Calculated properties

GW (G0W0 from r²SCAN) run on Ag4HgGe2Te7 in Cc finished: theoretical energy gap = 0.56 eV
SevenNet-0 (machine-learned potential) run on BaCaRu2O6 in P3m1 finished: elastic stiffness coefficient c11 = 75.06 GPa, elastic stiffness coefficient c12 = 25.82 GPa, elastic stiffness coefficient c13 = 11.32 GPa, elastic stiffness coefficient c33 = 146.5 GPa, elastic stiffness coefficient c44 = -121.5 GPa
HSE06+D3 run on C2H6Zn in P2_1/c, at 8 GPa finished: atomic volume = 6.9 A^3/atom
HSE06 run on Cu2ZnPbSe3Te in Cm finished: theoretical energy gap = 0.00 eV
rVV10 run on C20H18 in C2, +3.6% biaxial strain in the (001) plane, other dimensions held finished: harmonic average of the effective mass of holes over crystal directions = 3.554 m_e, E_strain = 1.510 meV/atom, ⟨σ_∥⟩ (tension positive) = 0.656 GPa
PBEsol run on MgCdBe2S4 in P3m1 finished: lowest ω_opt(Γ) (< 0 if imaginary) = 34.08 cm⁻¹, direction-averaged optical dielectric constant = 5.319, static refractive index n(0) averaged over directions = 2.306, refractive index difference n_e − n_o = 0.055
LDA run on Cu2Te3 in R-3m finished: atomic volume = 21.7 A^3/atom
PBEsol run on Sr2BiI in P4/mmm, P2/m order with 67% unlike pairs finished: energy per atom referenced to the R-3m atomic arrangement = 42.61 meV/atom
r2SCAN run on Co6HfTaTiSi6 in Fmm2 finished: atomic volume = 12.7 A^3/atom
HSE12 run on C4N5O3 in P-1, at 4.5 GPa finished: theoretical energy gap = 0.00 eV
MACE-MPA-0 (machine-learned potential) run on Ge5Si8C in R3m, ε_biax = -1% in the (0001) plane finished: atomic volume = 19.7 A^3/atom
r2SCAN run on In3BP4 in R-3m, at 6 GPa finished: atomic volume = 17.0 A^3/atom
r2SCAN run on WRu2Co in R-3m finished: atomic volume = 13.9 A^3/atom
MACE-MPA-0 (machine-learned potential) run on SrScAlSe4 in P4/nbm finished: E_f = -1.48 eV atom⁻¹
r2SCAN run on ordered In0.5Al0.5S in I-42d finished: E_f = -0.89 eV atom⁻¹
MACE-MPA-0 (machine-learned potential) run on InCoS2 in R-3m (remark: without LO-TO splitting) finished: maximum zone-center phonon frequency (no LO-TO splitting) = 285 cm⁻¹